Simulation summary

Compound  Case  Method  Remark  Initial-state O 1s binding-energy shift caused by the defect (one atom 3.1 Å from the defect's centre, the lower in value of 2 sorts there) [eV]  Initial-state O 1s binding-energy shift caused by the defect (one atom 3.1 Å from the defect's centre, the higher in value of 2 sorts there) [eV]  Initial-state Si 2p binding-energy shift caused by the defect (one atom 3.4 Å from the defect's centre) [eV]  Initial-state Si 2p binding-energy shift caused by the defect (one atom 3.5 Å from the defect's centre, the lower in value of 2 sorts there) [eV]  Initial-state Si 2p binding-energy shift caused by the defect (one atom 3.5 Å from the defect's centre, the higher in value of 2 sorts there) [eV]  Initial-state O 1s binding-energy shift caused by the defect (one atom 3.6 Å from the defect's centre) [eV]
SiO2/Si(001) stack (structure 3)  O dangling bond (backed by one Si) (charge -1; 5.5 Å into the amorphous SiO2 from the interface; nearest its centre are O at 0.0 Å, Si at 1.5 Å and O at 2.7 Å) in a stack  PBEsol on HSE06 geometries  atoms' shifts narrowly missed their lab check; one small model of the interface  -1.04  -0.86  -1.03  -0.98  -0.83  -0.76